DFT results

beta-silicon carbide, point defect Na_C, defect charge +2, spin moment 1 μB, off-site Na configuration, n_def = 1×10²⁰ cm⁻³, scattering by free carriers excluded by HSE06 (partly with r2SCAN force constants) + T-matrix and Boltzmann transport (remark: the same calculation in r2SCAN missed its lab check on dopants that give free carriers; the defect's scattering is probably a little low; leaves out scattering by the defect's spin or reorientation; from a small supercell, whose images affect the defect strongly; rough, as an atom is too loosely held to be harmonic) → lattice contribution to the thermal conductivity at 200 K 234 W/m·K, lattice contribution to the thermal conductivity at 400 K 153 W/m·K, lattice contribution to the thermal conductivity at 600 K 116 W/m·K
cubic zinc(II) selenide, point defect Al_Zn, charge state +1, free-carrier scattering neglected, defect concentration 1 × 10²⁰ cm⁻³ by HSE06 (partly with r2SCAN force constants) + T-matrix and Boltzmann transport (remark: the same calculation in r2SCAN missed its lab check on dopants that give free carriers; the defect's scattering is probably a little low) → lattice contribution to the thermal conductivity at 200 K 23.2 W/m·K, lattice contribution to the thermal conductivity at 400 K 11.2 W/m·K, lattice contribution to the thermal conductivity at 600 K 7.06 W/m·K
w-aluminum nitride, point defect Ag_Al, 1 × 10^20 defects per cm^3, each with charge +1 and 3 unpaired electrons, no scattering by free carriers, mean over crystal directions by PBEsol (partly with r2SCAN force constants) + T-matrix and Boltzmann transport (remark: the same calculation in r2SCAN missed its lab check on dopants that give free carriers; the defect's scattering is probably a little low; leaves out scattering by the defect's spin or reorientation; from a small supercell, whose images affect the defect strongly) → lattice contribution to the thermal conductivity at 200 K 148 W/m·K, lattice contribution to the thermal conductivity at 400 K 92.2 W/m·K, lattice contribution to the thermal conductivity at 600 K 67.9 W/m·K
zinc-blende aluminum antimonide, point defect Fe_i, defect charge +1, spin moment 3 μB, concentration 1·10²⁰ cm⁻³, neglecting scattering by free electrons and holes by r2SCAN + T-matrix and Boltzmann transport (remark: this method missed its lab check on dopants that give free carriers; the defect's scattering is probably a little low; leaves out scattering by the defect's spin or reorientation) → lattice contribution to the thermal conductivity at 200 K 43.6 W/m·K, lattice contribution to the thermal conductivity at 400 K 25.0 W/m·K, lattice contribution to the thermal conductivity at 600 K 17.4 W/m·K
indium gallium zinc oxide in R3m, point defect Mn_Zn, ordered structure, charge state +1, 4 unpaired electrons, phonon-carrier scattering neglected, defect concentration 1×10²⁰ cm⁻³, directionally averaged by HSE06 (partly with r2SCAN force constants) + T-matrix and Boltzmann transport (remark: the same calculation in r2SCAN missed its lab check on dopants that give free carriers; the defect's scattering is probably a little low; leaves out scattering by the defect's spin or reorientation; the real, disordered material conducts heat much less well) → lattice contribution to the thermal conductivity at 200 K 37.1 W/m·K, lattice contribution to the thermal conductivity at 400 K 16.0 W/m·K, lattice contribution to the thermal conductivity at 600 K 10.2 W/m·K
diamond (carbon), point defect Be_C, defect charge +1, spin moment 3 μB, concentration 1·10²⁰ cm⁻³, neglecting scattering by free electrons and holes by r2SCAN + T-matrix and Boltzmann transport (remark: this method missed its lab check on dopants that give free carriers; leaves out scattering by the defect's spin or reorientation) → lattice contribution to the thermal conductivity at 200 K 1800 W/m·K, lattice contribution to the thermal conductivity at 400 K 647 W/m·K, lattice contribution to the thermal conductivity at 600 K 491 W/m·K
hexagonal indium(III) nitride, point defect Y_In, charge state 0, defect concentration 1×10²⁰ cm⁻³, orientational average by PBEsol (partly with r2SCAN force constants) + T-matrix and Boltzmann transport (remark: the same calculation in r2SCAN missed its lab check; the host's gap nearly or wholly closes in this functional) → lattice contribution to the thermal conductivity at 200 K 127 W/m·K, lattice contribution to the thermal conductivity at 400 K 61.6 W/m·K, lattice contribution to the thermal conductivity at 600 K 39.4 W/m·K
zinc-blende GeSi in F-43m, Ir on Si's site, ordered model, charge +1, no free-carrier scattering, 1e20 defects/cm³ by HSE06 (partly with r2SCAN force constants) + T-matrix and Boltzmann transport (remark: the same calculation in r2SCAN missed its lab check on dopants that give free carriers; from a small supercell, whose images affect the defect strongly; the real, disordered material conducts heat much less well) → lattice contribution to the thermal conductivity at 200 K 54.0 W/m·K, lattice contribution to the thermal conductivity at 400 K 33.9 W/m·K, lattice contribution to the thermal conductivity at 600 K 26.2 W/m·K
corundum-type gallium(III) oxide, point defect Cr_Ga, charge q = 0, 2S = 3, n_def = 1×10²⁰ cm⁻³, direction-averaged by PBEsol (partly with r2SCAN force constants) + T-matrix and Boltzmann transport (remark: the same calculation in r2SCAN missed its lab check; leaves out scattering by the defect's spin or reorientation) → lattice contribution to the thermal conductivity at 200 K 25.4 W/m·K, lattice contribution to the thermal conductivity at 400 K 10.7 W/m·K, lattice contribution to the thermal conductivity at 600 K 6.99 W/m·K
monoclinic hafnia in P21/c, point defect Se_O, mean over directions, uncharged defects at 1×10^20 cm^-3, Se relaxed away from the 3-coordinated O lattice site by r2SCAN + T-matrix and Boltzmann transport (remark: this method missed its lab check; the host's anharmonic force constants fit less well than usual) → lattice contribution to the thermal conductivity at 200 K 15.0 W/m·K, lattice contribution to the thermal conductivity at 400 K 8.03 W/m·K, lattice contribution to the thermal conductivity at 600 K 5.68 W/m·K